DFT results

TaN in P-62m by r2SCAN, from the Fermi surface => mean plasma frequency 3.24 eV
chromium boride (Cr5B3) in I4/mcm by r2SCAN, from the Fermi surface => mean plasma frequency 4.39 eV
TaAl in Cmmm by r2SCAN, from the Fermi surface => mean plasma frequency 5.25 eV
Zr3InN in Cmcm by r2SCAN, from the Fermi surface => mean plasma frequency 3.55 eV
SrRhAl4 in Pmma by r2SCAN, from the Fermi surface => mean plasma frequency 3.97 eV
intermetallic V2MoOs in Fm-3m by r2SCAN, from the Fermi surface => mean plasma frequency 3.83 eV
Ti4CO5 in C2/m by r2SCAN, from the Fermi surface => mean plasma frequency 2.46 eV
niobium zinc nitride (Nb3Zn3N) in Fd-3m by r2SCAN, from the Fermi surface => mean plasma frequency 2.16 eV
titanium zinc nitride (Ti2ZnN) in P63/mmc by r2SCAN, from the Fermi surface => mean plasma frequency 3.61 eV
Sr2Ta15O32 in R-3 by r2SCAN, from the Fermi surface => mean plasma frequency 0.58 eV
intermetallic YAg4Zn2 in I4/mmm by r2SCAN, from the Fermi surface => mean plasma frequency 5.35 eV
HfAg3 in Pmmn by r2SCAN, from the Fermi surface => mean plasma frequency 4.12 eV
Ca2HgTl in Amm2 by r2SCAN, from the Fermi surface => mean plasma frequency 3.63 eV
Mg2Ir2Ge in C2/c by r2SCAN, from the Fermi surface => mean plasma frequency 1.65 eV
Zr4AuIn3 in P4/mmm by r2SCAN, from the Fermi surface => mean plasma frequency 3.92 eV
CuAsTe in Pnma by r2SCAN+rVV10, from the Fermi surface => mean plasma frequency 1.81 eV